The neutral Se vacancy (VSe) in ordered ZnS0.5Se0.5 (No. 160) (vs. pure elements, 28 atoms/cell) was studied in PBEsol, where its formation energy equals 3.1 eV.

The neutral O vacancy (VO) (next to 3 Al) in Al4SnO8 (No. 12) (vs. pure elements, 26 atoms/cell) was studied in MACE-MPA-0 (machine-learned potential), where its formation energy equals 6.9 eV.

Within PBE, neutral antisite Al on the La sublattice (AlLa) in LaYAl2O6 (No. 155) (vs. pure elements, 40 atoms/cell) (remark: doubtful: it includes the strain energy of another functional's geometry) is found to have a formation energy of 4.5 eV.

Within LDA, the neutral Al vacancy (VAl) in Ga2AlP3 (No. 156) (vs. pure elements, 24 atoms/cell) (remark: doubtful) is found to have a formation energy of 4.6 eV.

The neutral Mo vacancy (VMo) (next to 6 Se) in ordered MoS0.5Se1.5 (No. 156) (vs. pure elements, 24 atoms/cell) was studied in PBE+D3(BJ), where its formation energy equals 5.2 eV.

Within PBE, a neutral Hf vacancy (next to 6 Hf, 2 Y and 4 Zr) in YHf2Zr (Pmm2) (32-atom cell, from the pure elements) (remark: doubtful: it includes the strain energy of another functional's geometry) is found to have a formation energy of 2.7 eV.

A neutral O self-interstitial (O_i) in ordered Mg0.5Zn0.5O (No. 160) (vs. pure elements, 28 atoms/cell) was studied in PBE, where its formation energy equals 1.4 eV.

Neutral interstitial O (O_i) in NbWS4 (No. 187) (vs. pure elements, 24 atoms/cell) was studied in r2SCAN (remark: doubtful: it includes the strain energy of another functional's geometry), where its formation energy equals 0.0 eV.

Within MACE-MPA-0+D3(BJ) (machine-learned potential), the neutral Se vacancy (VSe) in orthorhombic SiSe2 (36-atom supercell, Si-rich conditions) is found to have a formation energy of 1.9 eV.

Within EAM (force field), a neutral Au interstitial in Au (Fm-3m) (27-atom cell, from the pure elements) (remark: doubtful: the cell, or its vacuum, may be too small for this result) is found to have a formation energy of 3.7 eV.

The neutral O vacancy (VO) (site 3 of 3) in Si2GeO6 (No. 5) (vs. pure elements, 54 atoms/cell) was studied in PBE, where its formation energy equals 5.1 eV.

A neutral Zr vacancy in rock-salt ZrN (Fm-3m) (32-atom cell, N-rich) was studied in PBEsol (remark: doubtful), where its formation energy equals -0.3 eV.